Calculated properties

| formula | symmetry | case | method | remark | result | experiment |
|---|---|---|---|---|---|---|
| cubic AuZn₂ | No. 225 | - | PBEsol | - | D(E) averaged from about 0.2 eV below to about 0.2 eV above E_F 0.356 states/eV per atom; mean carrier speed at the Fermi energy 11.46 10⁵ m/s; intraband plasma frequency ω_p (isotropic average) 8.710 eV; ⟨ρλ⟩ (orientational average) 8.172 10⁻¹⁶ Ω m² | - |
| cubic lithium aluminide | No. 227 | on the lattice of LiZn | PBE | - | D(E) averaged from about 0.2 eV below to about 0.2 eV above E_F 0.161 states/eV per atom; mean carrier speed at the Fermi energy 5.345 10⁵ m/s | - |
| tetragonal CaGaO | No. 129 | on the lattice of CaGaN | LDA | - | D(E) averaged from about 0.2 eV below to about 0.2 eV above E_F 0.262 states/eV per atom | - |
| alpha-molybdenum monoboride | - | - | PBEsol | - | D(E) averaged from about 0.2 eV below to about 0.2 eV above E_F 0.333 states/eV per atom; Voigt–Reuss–Hill shear modulus 217.6 GPa; VRH-averaged elastic modulus E 534.9 GPa; stiffness matrix element C11 583.9 GPa; stiffness matrix element C12 208.2 GPa; stiffness matrix element C13 197.4 GPa | Young's modulus 345 GPa (α, 298 K) |
| cubic silver | No. 225 | - | r2SCAN | - | D(E) averaged from about 0.2 eV below to about 0.2 eV above E_F 0.258 states/eV per atom; mean carrier speed at the Fermi energy 14.71 10⁵ m/s; intraband plasma frequency ω_p (isotropic average) 9.336 eV; ⟨ρλ⟩ (orientational average) 8.508 10⁻¹⁶ Ω m² | plasma energy 9.2 eV (Drude fit with constant interband permittivity) |
| hexagonal zirconium monotelluride | No. 187 | - | PBEsol | doubtful | D(E) averaged from about 0.2 eV below to about 0.2 eV above E_F 0.141 states/eV per atom | - |
| cubic PtRuAgAl | No. 216 | - | PBE | - | D(E) averaged from about 0.2 eV below to about 0.2 eV above E_F 0.949 states/eV per atom; mean carrier speed at the Fermi energy 3.310 10⁵ m/s | - |
| hcp lutetium | - | at 0.5 GPa | PBE+D3 | - | D(E) averaged from about 0.2 eV below to about 0.2 eV above E_F 1.581 states/eV per atom; mean carrier speed at the Fermi energy 3.322 10⁵ m/s | - |
| tetragonal dimolybdenum nitride | No. 136 | on the lattice of Ti2N | PBE | - | D(E) averaged from about 0.2 eV below to about 0.2 eV above E_F 0.702 states/eV per atom | - |
| rutile-type iridium oxide | - | +2.4% biaxial strain in the (001) plane, other dimensions held | LDA | - | D(E) averaged from about 0.2 eV below to about 0.2 eV above E_F 0.511 states/eV per atom | - |
| cubic Mo₃Ag | No. 221 | - | WC | - | D(E) averaged from about 0.2 eV below to about 0.2 eV above E_F 0.606 states/eV per atom; mean carrier speed at the Fermi energy 6.328 10⁵ m/s | - |
| nickeline (NiAs) | P63/mmc | - | r2SCAN | - | D(E) averaged from about 0.2 eV below to about 0.2 eV above E_F 0.494 states/eV per atom | - |
| rhombohedral calcium digermanide | No. 166 | on the lattice of CaSi2 | rev-vdW-DF2 | - | D(E) averaged from about 0.2 eV below to about 0.2 eV above E_F 0.221 states/eV per atom; mean carrier speed at the Fermi energy 4.567 10⁵ m/s | - |
| D022 titanium trialuminide | - | - | PBEsol | - | D(E) averaged from about 0.2 eV below to about 0.2 eV above E_F 0.430 states/eV per atom; mean carrier speed at the Fermi energy 4.644 10⁵ m/s; intraband plasma frequency ω_p (isotropic average) 4.245 eV; unscreened plasma energy in the basal plane 4.372 eV; intraband plasma energy for polarisation parallel to the c axis 3.980 eV; ⟨ρλ⟩ (orientational average) 14.43 10⁻¹⁶ Ω m² | - |
| rhombohedral cadmium germanium nitride | No. 160 | on the lattice of ZnGeN2 | PBEsol | - | D(E) averaged from about 0.2 eV below to about 0.2 eV above E_F 0.096 states/eV per atom | - |
| delta′-niobium nitride | No. 194 | - | PBE | - | D(E) averaged from about 0.2 eV below to about 0.2 eV above E_F 0.199 states/eV per atom; mean carrier speed at the Fermi energy 4.469 10⁵ m/s | - |